Calculated properties

| compound | space group | functional | remark | formation energy per atom [eV atom⁻¹] | expt. |
|---|---|---|---|---|---|
| W-Pd compound W4Pd | Fmmm | vdW-DF2 | doubtful: it includes the strain energy of another functional's geometry | 0.16 | - |
| Ba2OsCoO6 | Fm-3m | LDA | not the ground state; doubtful: it includes the strain energy of another functional's geometry | -2.28 | - |
| zirconium nickel zinc germanide (ZrNi4Zn2Ge) | P4/mmm | r²SCAN | - | -0.27 | - |
| rubidium magnesium bismuth chloride (RbMgBiCl6) | P312 | GGA-PBEsol | - | -1.57 | - |
| Hf-Fe-Cd compound Hf2FeCd | P4/mmm | RPA@r2SCAN | doubtful: it includes the strain energy of another functional's geometry | -0.06 | - |
| calcium cobalt niobium oxide (Ca3CoNb2O9) | P-3m1 | AM05 | doubtful: it includes the strain energy of another functional's geometry | -2.60 | - |
| Co-Pt compound Co2Pt7 | Fmmm | PET-OMat-S (machine-learned potential) | - | -0.08 | - |
| VNi5As | P4/mmm | SevenNet-0 (machine-learned potential) | - | -0.23 | - |
| F3HK4 | Pm-3m | HSE06 | - | -2.15 | - |
| La3IrCuNiAl3 | P-62m | PET-OMat-S (machine-learned potential) | - | -0.58 | - |
| uranium gold germanide (UAu2Ge2) | I4/mmm | r²SCAN | not the ground state | -0.25 | - |
| NiAuCu3In | P-6m2 | HSE06 | doubtful: it includes the strain energy of another functional's geometry | -0.02 | - |
| gold copper gallium sulfide (AuCu2GaS4) | Ama2 | r²SCAN | - | -0.38 | - |
| indium aluminum tungsten oxide (InAlWO6) | P-31c | GGA-PBEsol | - | -2.26 | - |
| silver indium selenide (AgInSe2) | P42/m | r²SCAN | - | -0.43 | AgInSe2 (I-42d): formation enthalpy = -241.8 kJ/mol |
| Mn-Fe-Sn compound MnFe2Sn3 | Cmmm | PET-OMat-S (machine-learned potential) | - | -0.03 | - |
| LiAgHgSiTe4 | Pc | SevenNet-l3i5 (machine-learned potential) | - | -0.31 | - |
| Al4CdIn3Ir4Rh4 | P-43m | r²SCAN | - | -0.60 | - |
| GeMn3Te4 | I-42m | r²SCAN | not the ground state | -0.35 | - |
| U-Pd-Cu compound UPdCu4 | F-43m | HSE06 | - | -0.06 | - |
| Sr-Ni-Sn compound SrNiSn3 | I4mm | r²SCAN | - | -0.45 | - |
| LaZnHfAs3 | P21/m | r²SCAN | - | -1.11 | - |
| Al2As3B5N4 | R3m | PET-MAD-S 1.6 (machine-learned potential) | doubtful: it includes the strain energy of another functional's geometry | -0.25 | - |
| calcium copper fluoride (CaCuF6) | C2/m | WC | doubtful: it includes the strain energy of another functional's geometry | -2.18 | - |
| Br22C10 | P-1 | LDA | doubtful: it includes the strain energy of another functional's geometry | 0.08 | - |
| K4Na2PBi | P-6m2 | PET-MAD-S 1.6 (machine-learned potential) | - | -0.46 | - |
| C8H9N3O2S2 | P-1 | LDA | doubtful: it includes the strain energy of another functional's geometry | -0.26 | - |
| Mg-Li compound Mg7Li | P-6m2 | vdW-DF2 | - | -0.02 | - |
| In4Ga4SeSTe6 | Pm | LDA | doubtful: it includes the strain energy of another functional's geometry | -0.31 | - |
| half-Heusler AsCoTi | - | PET-OMat-S (machine-learned potential) | - | -0.83 | - |
| Sb3Se3O | P63/m | LDA | - | -0.44 | - |
| zirconium palladium antimonide (ZrPd2Sb) | P63/mmc | r2SCAN+rVV10 | - | -0.74 | - |